GGA-PBEsol run on AlBN2 [R3m], +1% uniaxial strain along [0001], other dimensions held finished: calculated minimum direct band gap = 3.773 eV
GGA-PBE run on W2MoS5Se [No. 8], uniaxial [010] strain of +2%, laterally clamped finished: calculated minimum direct band gap = 1.279 eV
HSE03 run on AlInO3 [No. 161] finished: calculated minimum direct band gap = 3.818 eV
GW (G0W0 from PBEsol) run on beta-sodium disulfide, under biaxial strain of +1% in the (0001) plane finished: calculated minimum direct band gap = 2.865 eV
GGA-PBEsol run on cubic BaTiO3 [Pm-3m], +1.2% biaxial strain in the (111) plane finished: calculated minimum direct band gap = 1.718 eV [measured: unstrained BaTiO3 (Pm-3m): band gap = 3.41 eV (thermal gap from high-temperature equilibrium conductivity (above 600 C), conductivity minimum vs PO2)]
GW (G0W0 from PBE) run on CuAu-ordered InGaP2 [P-4m2] finished: calculated minimum direct band gap = 1.698 eV [measured: Ga0.5In0.5P (alloy, F-43m): band gap = 1.9 eV (298 K, direct, random alloy (disordered Ga/In))]
GGA-PBE run on YSc2N3 [C2/m], +1% biaxial strain in the (001) plane (remark: doubtful: the gap is so narrow that the bands may be crossed or inverted) finished: calculated minimum direct band gap = 0.758 eV
GGA-PBEsol run on Hf3ZrSe8 [P-42m] finished: calculated minimum direct band gap = 0.341 eV
GW (G0W0 from PBE) run on SrAl2TiO6 [No. 155] finished: calculated minimum direct band gap = 3.499 eV
HSE06@PBE run on InGa2AlSe4 [No. 156], +2% (0001) biaxial strain, out-of-plane dimension fixed finished: calculated minimum direct band gap = 1.182 eV
HSE run on Li2TiGeO5 [P4/nmm] finished: calculated minimum direct band gap = 5.786 eV
HSE06@PBE run on CdMg7S6Te2 [No. 156] finished: calculated minimum direct band gap = 1.540 eV
r2SCAN+rVV10 run on CdTeMoO6 [No. 113], +2.4% (001) biaxial strain, out-of-plane dimension fixed finished: calculated minimum direct band gap = 3.584 eV [measured: unstrained CdTeMoO6 (tetragonal, P-421m): band gap = 3.59 eV]
PBEsol0 run on Sc2Ge2Te5 [P-3m1], -1% uniaxial strain along [1-100] finished: calculated minimum direct band gap = 1.674 eV
HSEsol run on Na4BN2Cl [P4/mmm] finished: calculated minimum direct band gap = 2.092 eV
GGA-PBE run on wurtzite AlP [P63mc], +2% uniaxial strain along [11-20] finished: calculated minimum direct band gap = 2.154 eV [measured: unstrained AlP (F-43m): smallest direct gap = 3.6 eV (298 K)]
HSE06@PBE run on NaTlZn2Br6 [No. 25], under 5 GPa finished: calculated minimum direct band gap = 3.783 eV
DFT-LDA run on CsAgF2 [P4/mmm] finished: calculated minimum direct band gap = 1.491 eV
PBE+D3 run on Li2CdZnP2 [No. 160] finished: calculated minimum direct band gap = 0.842 eV
GGA-PBEsol run on MoTe2 (molybdenum ditelluride), freestanding sheet finished: calculated minimum direct band gap = 1.078 eV
TASK run on MgCd2STe2 [No. 44], under biaxial strain of +3% in the (100) plane finished: calculated minimum direct band gap = 1.833 eV
HSE run on SnGe4SiN8 [No. 12] finished: calculated minimum direct band gap = 2.511 eV
HSE06@PBE run on Rb3NbTe4 [No. 121] finished: calculated minimum direct band gap = 2.448 eV
DFT-LDA run on Sr2FeI6 [No. 225], under 6 GPa finished: calculated minimum direct band gap = 0.322 eV